First-principles data

compound; system; theory; remark; net spin moment (charge state 0) [μB]
SiO2/Si0.75Ge0.25(110) strained to Si; Si dangling bond (backed by three Si, a centre of the Pb family) with added NH2 near the interface, Si0.75Ge0.25 side of interface 2, d = 0.8 Å; HSE06 hybrid DFT; "one site in one model; its depth differs with its charge"; 0.00